B1 VC: calculated and measured properties

Density
- calculated, LDA: 6.099 g/cm³
- calculated, r²SCAN+rVV10: 5.9 g/cm³
- calculated, GGA-PBE: 5.818 g/cm³
- calculated, GGA-PBEsol: 5.982 g/cm³
- calculated, r²SCAN: 5.87 g/cm³
- measured: 5.71 g/cm³ (cubic, theoretical density)
- measured: 5.8 g/cm³ (given as specific gravity)
- measured: 5.77 g/cm³ (specific gravity)
- measured: 5.649 g/cm³ (cubic)

Poisson's ratio
- calculated, rVV10: 0.221
- calculated, r²SCAN: 0.21
- calculated, WC: 0.218
- calculated, optB88-vdW: 0.218
- calculated, revPBE: 0.216
- calculated, GGA-PBE: 0.219
- calculated, GGA-PBEsol: 0.218
- calculated, AM05: 0.217
- calculated, LDA: 0.222
- calculated, vdW-DF-cx: 0.218
- calculated, GFN1-xTB (tight binding): 0.272
- calculated, SevenNet-l3i5 (machine-learned potential): 0.288
- calculated, optB86b-vdW: 0.216
- calculated, MACE-MPA-0 (machine-learned potential): 0.264
- measured: 0.22 (298 K)

Shear modulus
- calculated, LDA: 237.6 GPa
- calculated, MACE-MPA-0 (machine-learned potential): 197.2 GPa
- calculated, GGA-PBE: 212.3 GPa
- calculated, GGA-PBEsol: 228.8 GPa
- calculated, rVV10: 201.9 GPa
- calculated, vdW-DF-cx: 224.2 GPa
- calculated, revPBE: 207.8 GPa
- calculated, WC: 226.2 GPa
- calculated, SevenNet-l3i5 (machine-learned potential): 151.2 GPa
- calculated, PET-OMAD-S (machine-learned potential): 177.5 GPa
- calculated, r²SCAN: 229 GPa
- calculated, PET-MAD-S 1.6 (machine-learned potential): 173.7 GPa
- calculated, AM05: 225.1 GPa
- calculated, PET-OMat-S (machine-learned potential): 215.1 GPa
- measured: 157 GPa (298 K)
- measured: 163 GPa (polycrystal, 298 K)

Formation energy
- calculated, r²SCAN: -0.534 eV/atom
- calculated, RPA@r²SCAN: -0.471 eV/atom
- calculated, PET-OMat-S (machine-learned potential): -0.477 eV/atom
- calculated, SevenNet-0 (machine-learned potential): -0.479 eV/atom
- calculated, GGA-PBEsol: -0.529 eV/atom
- calculated, RPBE: -0.491 eV/atom
- calculated, vdW-DF: -0.554 eV/atom
- calculated, MS1: -0.44 eV/atom
- calculated, PET-MAD-S 1.6 (machine-learned potential): -0.585 eV/atom
- calculated, HSE: -0.569 eV/atom
- calculated, LDA: -0.534 eV/atom
- calculated, GGA-PBE: -0.497 eV/atom
- calculated, MACE-MPA-0 (machine-learned potential): -0.45 eV/atom
- calculated, revPBE: -0.509 eV/atom
- measured: -105.1 kJ/mol, or -0.5446 eV/atom (formation enthalpy, B1, 298 K)
- measured: -101.9 kJ/mol, or -0.5281 eV/atom (formation enthalpy, NaCl type)